First-principles data

PBEsol run on InGaS2 [P4/mmm] finished: density of states within about 0.2 eV of the Fermi energy = 0.357 states/eV per atom
PBE run on TaNb2WC4 [Pmm2, #25], (001)-plane biaxial strain: +1.5% finished: density of states within about 0.2 eV of the Fermi energy = 0.652 states/eV per atom
PBE run on NiAs-type IrSn, +4.5% [1-100] uniaxial strain finished: density of states within about 0.2 eV of the Fermi energy = 0.447 states/eV per atom, mean Fermi velocity ⟨vF⟩ = 6.832 10⁵ m/s, strain energy per atom = 12.24 meV atom⁻¹, uniaxial stress (tension positive) = 4.316 GPa
r2SCAN run on Ni2NF [P-4m2, #115] (remark: doubtful) finished: density of states within about 0.2 eV of the Fermi energy = 0.294 states/eV per atom